Simulation summary

HgSb<sub>4</sub>S<sub>8</sub> (C2/c) by r2SCAN+rVV10 → band centre from the valence band top (filled shells, S 3p) -2.94 eV
CsAg3HfS4 (P-43m) by r2SCAN+rVV10 → band centre from the valence band top (filled shells, S 3p) -2.51 eV
Li<sub>2</sub>MnSnCl<sub>6</sub> (R3) by r2SCAN+U → band centre from the valence band top (filled shells, Cl 3p) -2.71 eV
UTe2Cl2 (C2/m) by r2SCAN+rVV10 → band centre from the valence band top (filled shells, Te 5p) -2.34 eV, electrons per atom (filled shells, Cl 3p) 5.3, band centre from the valence band top (filled shells, Cl 3p) -4.12 eV